U4Re7Si6 (Im-3m) was studied in r2SCAN, where its interband ε2 (0.5 eV) equals 25, its interband ε2 (0.75 eV) equals 36, its interband ε2 (1 eV) equals 36, its interband ε2 (1.25 eV) equals 39, its interband ε2 (1.5 eV) equals 40 and its interband ε2 (2 eV) equals 32.